First-principles data

V2CrB6 (P6/mmm), Zr substituting for V, 1 in 12 / SevenNet-l3i5 (machine-learned potential) / energy of substitution 0.11 eV
beta-diniobium carbide, Ag replacing Nb, 1/18 substitution / SCAN+rVV10 (remark: doubtful: it includes the strain energy of another functional's geometry) / energy of substitution 3.44 eV
InGa7P2As6 (Cm), Bi substituting for As (site 3 of 6), 1 in 12 / OFR2 (remark: doubtful: it includes the strain energy of another functional's geometry) / energy of substitution 1.15 eV
A15 trimolybdenum silicide (Pm-3n), Fe replacing Si, 1/8 substitution / MACE-MPA-0 (machine-learned potential) / energy of substitution 1.51 eV
HfZr2Se3Te3, As substituting for Te (site 3 of 3) in a sheet, 1 in 9 / PET-OMAD-S (machine-learned potential) / energy of substitution 0.91 eV
SrCaSi4 (P-3m1), Sc replacing Ca, 1/4 substitution / DFT-r2SCAN / energy of substitution 0.50 eV
ZrSiO4 (zirconium silicate) (I41/amd), vanadium replacing Si, 1/8 substitution / r2SCAN+rVV10 / energy of substitution 2.34 eV
wurtz-stannite Ag2CdGeS4, Mo replacing Ag, 1/8 substitution / vdW-DF-cx (remark: doubtful: it includes the strain energy of another functional's geometry) / energy of substitution 1.98 eV
KAg2 (P63/mmc), La substituting for K, 1 in 12 / DFT-HSE06 (remark: doubtful) / energy of substitution -0.56 eV
TiMoNi4Si9 (Cm), Cu replacing Ni (site 4 of 4), 1/12 substitution / DFT (LDA) (remark: doubtful: it includes the strain energy of another functional's geometry) / energy of substitution 1.83 eV
In3Ga2P4As (Cm), Sn replacing Ga (site 2 of 2), 1/6 substitution / r2SCAN+SOC (remark: doubtful: it includes the strain energy of another functional's geometry) / energy of substitution 1.48 eV
TiCr2 (Fd-3m), Sn substituting for Ti, 1 in 8 / r2SCAN+SOC / energy of substitution 0.61 eV
SiSn (P1), N replacing Sn (next to 2 Si and 2 Sn), 1/16 substitution / MACE-MPA-0 (machine-learned potential) / energy of substitution 0.05 eV
BaCa2MgSe4 (Cmcm), Br replacing Se (next to 4 Ca), 1/16 substitution / DFT-HSE06 (remark: doubtful: it includes the strain energy of another functional's geometry) / energy of substitution 0.85 eV
Ca3SiO (Imma), Pt substituting for Ca (11-fold site), 1 in 18 / vdW-DF3-opt2 (remark: doubtful: it includes the strain energy of another functional's geometry) / energy of substitution 1.35 eV
Nb2Tl5S4Cl9 (Immm), Si substituting for Tl (6-fold site), 1 in 10 / DFT-r2SCAN / energy of substitution 3.47 eV
LiZrPdAl (F-43m), Y replacing Zr, 1/8 substitution / DFT-HSE06 (remark: doubtful: it includes the strain energy of another functional's geometry) / energy of substitution 0.49 eV
La2Au4Ga3Si (C222), In replacing Au (site 1 of 3), 1/12 substitution / DFT-PBEsol (remark: doubtful: it relaxed to a cell whose proportions differ from the given one's by over 8%) / energy of substitution 0.29 eV
Zr3Co4Ge4 (C2/m), Zn replacing Co, 1/12 substitution / MACE-MPA-0 (machine-learned potential) / energy of substitution 0.48 eV
ScRh2Ni (P4/mmm), Ir substituting for Rh, 1 in 16 / DFT-HSE06 (remark: doubtful: it includes the strain energy of another functional's geometry) / energy of substitution 0.12 eV
Zr2PdNi3In2 (P-4m2), Y substituting for Zr, 1 in 8 / r2SCAN+rVV10 / energy of substitution -0.01 eV
Hf4S4Se3Te (P3m1), Cl substituting for S (site 1 of 4), 1 in 12 / rVV10 / energy of substitution 0.02 eV
Cd5OS4 (I-4m2), P replacing S (site 2 of 2), 1/12 substitution / SOGGA (remark: doubtful: it includes the strain energy of another functional's geometry) / energy of substitution 2.48 eV
V2MoCr (Fm-3m), Hf replacing Mo, 1/8 substitution / PET-OMat-S (machine-learned potential) / energy of substitution 1.14 eV
AgHg2GaS4 (I-42m), Pb replacing Ag, 1/4 substitution / DFT-HSE06 (remark: doubtful: it includes the strain energy of another functional's geometry) / energy of substitution 1.13 eV
BaSi4O9 (P-6c2), W substituting for Si (4-fold site), 1 in 8 / DFT-PBEsol / energy of substitution 5.38 eV
Mg4ScSe5 (I4/mmm), Cd replacing Mg (site 2 of 2), 1/20 substitution / DFT-PBEsol / energy of substitution 1.55 eV
Sr2Ag3Zn (Fmmm), Na substituting for Sr (next to 8 Ag and 4 Zn), 1 in 12 / DFT-HSE06 / energy of substitution 0.99 eV
chalcopyrite silver indium selenide (I-42d), Si replacing Ag, 1/10 substitution / r2SCAN+D3(BJ) (remark: doubtful) / energy of substitution 2.62 eV
LaCuHf2N4 (Cmcm), As replacing N (next to 4 Hf), 1/16 substitution / DFT-HSE06 / energy of substitution 2.52 eV
Mg2YAg (Cmcm), Ti replacing Y, 1/8 substitution / DFT-HSE06 / energy of substitution 1.48 eV
Y2NiN2 (I4/mmm), Mn replacing Ni, 1/5 substitution / DFT-HSE06 (remark: doubtful: it includes the strain energy of another functional's geometry) / energy of substitution 0.38 eV